Simulation summary

Experiment gives WO2 (monoclinic, P21/c) a density of 10.8 g/cm³ (298 K). At the DFT (PBE) level, rutile WO2 [P42/mnm] shows a crystal density of 10.57 g/cm^3, a mean nearest-neighbour distance of 1.986 angstrom, a unit-cell edge length a of 5.008 angstrom, a c-axis length of 2.705 angstrom and a ⟨dNN⟩ (W site, 2-fold coordination) of 1.986 angstrom.

According to MACE-MPA-0 (machine-learned potential), PZT 50/50 [No. 38] (+3% biaxial strain in the (001) plane) has an elastic strain energy of 19.12 meV per atom and a mean biaxial stress (tension positive) of 6.868 GPa.

At the DFT-LDA level, MgO [Pm-3n] (remark: doubtful: it includes the strain energy of another functional's geometry) shows an energy difference ΔE vs. the rock salt (B1) structure of 236.9 meV per atom.

At the PET-MAD-S 1.6 (machine-learned potential) level, Si₂GeSn [No. 156] shows a mean atomic volume of 24.0 A^3/atom.

According to HSE06 hybrid DFT, ScBiAl₂O₆ [No. 146] (+3% biaxial strain in the (0001) plane, other dimensions held) has a calculated band-gap energy of 4.19 eV.

According to MACE-MPA-0 (machine-learned potential), Pd₃Ru₃GeSi₂ [No. 174] has an arithmetic mean of the Voigt and Reuss shear moduli of 61.60 GPa, an isotropic Young's modulus in the Voigt–Reuss–Hill (VRH) scheme of 166.4 GPa, a C11 of 284.4 GPa, a C12 of 155.3 GPa, a C13 of 168.3 GPa and a C33 of 181.5 GPa.

At the vdW-DF-C09 level, ReRh [P4/mmm] (-1% uniaxial strain along [110]) shows a mean atomic volume of 14.0 A^3/atom.

According to LDA+U, MnPbO₄ [No. 65] has a calculated band-gap energy of 0.00 eV.

According to DFT (PBEsol), alpha-quartz-type aluminum phosphate (+0.8% biaxial strain in the (0001) plane) has a lattice strain perpendicular to the (0001) planes of -0.245 %.

According to PBE+D3(BJ), CdSnO2 [P4mm] has a unit-cell edge length a of 3.967 angstrom, a c-axis length of 4.326 angstrom, a crystal density of 6.419 g/cm^3 and a mean nearest-neighbour distance of 2.220 angstrom.

At the DFT (PBEsol) level, BaCo₂CN [No. 69] (+3% biaxial strain in the (001) plane) shows a DOS within ~0.2 eV of EF of 0.572 states/eV per atom, an elastic strain energy of 38.06 meV per atom and a mean biaxial stress (tension positive) of 11.63 GPa.

According to PET-OMat-S (machine-learned potential), TiMoSi₄ [No. 38] (remark: doubtful: it relaxed to a cell whose proportions differ from the given one's by over 8%) has a mean atomic volume of 14.2 A^3/atom.